First-principles data

## 4H-SiC, Be replacing Si (Be_{Si}), 4H polytype, charge 0, spin 1, on the hexagonal site of Si, about Cs symmetry, nucleus: C with 4 Si at 1.88 to 1.90 Å, 3.01 Å from the atom with the most spin, mean of 2 alike
DD-PBE0 on HSE06 geometries results
carbon-13 contact hyperfine coupling: 4.12 MHz
dipolar ¹³C hyperfine coupling constant T (A∥ = a_iso + 2T): 2.58 MHz
N↑ − N↓ in the atom's Voronoi cell: 0.049 electrons